- InSb3O6(PO4)2 (P1): r2SCAN+rVV10 formation enthalpy -1.84 eV per atom
- monoclinic BaAcSiO$_{3}$N (P2$_{1}$/c, #14), (101)-oriented surface: r²SCAN adsorption energy of intact H$_{2}$ (r²SCAN) -0.14 eV
- cubic Zr$_{5}$O$_{4}$N$_{4}$ (F$\bar{4}$3m, #216): r²SCAN calculated bandgap energy 2.34 eV
- NbI2 (I-4m2): optB86b-vdW formation enthalpy -0.38 eV per atom
- tetragonal CsBaTa$_{2}$O$_{6}$F (P4/mmm, #123): r²SCAN crystal density 6.92 g cm⁻³, energy above the convex hull of competing phases -5 meV atom⁻¹, E$_{coh}$ 6.52 eV per atom
- LaRuGe (Pnma): r²SCAN net magnetic moment μ 0.00 Bohr magnetons per atom
- triclinic Ag$_{7}$BeZnIn$_{23}$As$_{16}$Se$_{16}$ (P1, #1): HSEsol calculated bandgap energy 0.51 eV
- CdBe3Se4 (P21): HSEsol calculated minimum vertical gap between the valence and conduction bands 3.72 eV, crystal density 4.97 g cm⁻³, energy above the convex hull of competing phases 30 meV atom⁻¹
- tetragonal Na$_{2}$(BH$_{4}$)Br (I4$_{1}$/a, #88): HSE calculated bandgap energy 6.78 eV
- tetragonal Ta$_{9}$S (P4/mmm, #123): r2SCAN+rVV10 net magnetic moment μ 0.00 Bohr magnetons per atom
- hexagonal Na$_{3}$Sc$_{8}$Zr$_{3}$S$_{16}$ (P6$_{3}$/mmc, #194): r²SCAN bulk elastic modulus 66 GPa
- LiCuP2N4 (I-4), gap: HSE06, wavelength: 589, thickness: 500: r2SCAN with independent particles and HSE06's gap, at long wavelengths static refractive index in the independent-particle approximation 2.14, static birefringence Δn (IPA) 0.003
- rhombohedral LiSr$_{3}$CdAsS$_{3}$ (R3m, #160): r²SCAN calculated bandgap energy 1.48 eV
- trigonal MgGe$_{2}$Si$_{6}$Se$_{2}$ (P$\bar{3}$m1, #164): r2SCAN+rVV10 net magnetic moment μ 0.00 Bohr magnetons per atom
- orthorhombic CuBe$_{2}$P$_{2}$N$_{5}$ (C222$_{1}$, #20), (151)-oriented surface: r²SCAN (remark: may be polar) specific surface energy 1.88 J/m^2
- hexagonal Cu$_{2}$SiO$_{3}$ (P6$_{3}$/m, #176): HSE calculated minimum vertical gap between the valence and conduction bands 3.07 eV
- Sc3ZrAs4 (Pm-3m), (100) surface: r²SCAN (remark: on the ScAs side of (100), next to As and Sc) r2SCAN energy of H$_{2}$ fragments coadsorbed on neighboring sites 1.89 eV
- BaF7Nb (Pa-3): HSE calculated bandgap energy 7.15 eV
- rhombohedral RbFe(CO$_{3}$)$_{2}$ (R3, #146), (0001)-oriented surface: r2SCAN+U+rVV10 specific surface energy 0.47 J/m^2
- hexagonal CsThAu$_{2}$Sb$_{2}$ (P6$_{3}$/mmc, #194): r²SCAN bulk elastic modulus 45 GPa
- cubic Ti$_{7}$O$_{6}$N$_{2}$ (Fm$\bar{3}$m, #225): r²SCAN crystal density 5.18 g cm⁻³, energy above the convex hull of competing phases 76 meV atom⁻¹, E$_{coh}$ 6.58 eV per atom, density of states at the Fermi level 0.48 per eV per atom
- ScAlO$_{3}$ perovskite: HSE calculated minimum vertical gap between the valence and conduction bands 6.74 eV
- orthorhombic Ca$_{2}$HfO$_{4}$ (Pmc2$_{1}$, #26), compare: mixture: DFT-LDA volume in the local-density approximation 13.18 Å³ per atom, formation energy in the local density approximation -3.554 eV per atom
- Co2Ni3P3 (I4/mmm): r²SCAN formation enthalpy -0.48 eV per atom